Computed values

cubic Ra2ScBiO6 in Fm-3m
functional: LDA
energy of formation: -2.8 eV/atom

tetragonal ordered HgBr0.5I0.5 in P42cm
functional: rVV10
energy of formation: -0.2 eV/atom

orthorhombic ZrTa2C2 in Immm
functional: r2SCAN+SOC
energy of formation: -0.8 eV/atom

rhombohedral CdAlSbTe in R3m
functional: PET-OMAD-S+D3(BJ) (machine-learned potential)
energy of formation: -0.1 eV/atom

monoclinic Cu2InAlO4 in P2/m
functional: BLYP
remark: doubtful: it includes the strain energy of another functional's geometry
energy of formation: -1.6 eV/atom

orthorhombic MgAl2O4 in Cmcm
functional: GAM
energy of formation: -2.3 eV/atom
experiment: MgAl2O4 (Fd-3m): formation enthalpy = -2310.4 kJ/mol (298 K)

rhombohedral Ba2BiSbO6
functional: MACE-MPA-0 (machine-learned potential)
energy of formation: -2.2 eV/atom

hexagonal RbAgS in P63/mmc
functional: PET-OMat-S+D3(BJ) (machine-learned potential)
energy of formation: -0.7 eV/atom

cubic TiAuGa in F-43m
functional: PBEsol
energy of formation: -0.4 eV/atom

tetragonal AuHg2InTe4 in I-42m
functional: r²SCAN
energy of formation: -0.2 eV/atom

chalcopyrite In0.5Ga0.5P
functional: MS2
remark: doubtful: it includes the strain energy of another functional's geometry
energy of formation: -0.3 eV/atom

NbRh2Pt in P4/mmm
functional: TM
energy of formation: -0.6 eV/atom

rhombohedral Cd3Be2S4Te in R3m
functional: HSE06
energy of formation: -0.7 eV/atom

monoclinic RbAuSeS2 in C2/c
functional: MACE-MPA-0 (machine-learned potential)
remark: doubtful: it relaxed to a cell whose proportions differ from the given one's by over 8%
energy of formation: -0.4 eV/atom

tetragonal CsNaCdTe2 in I-4m2
functional: PBEsol
energy of formation: -0.8 eV/atom

rhombohedral Ta2FeZn3 in R-3m
functional: MACE-MPA-0 (machine-learned potential)
remark: not the ground state
energy of formation: 0.0 eV/atom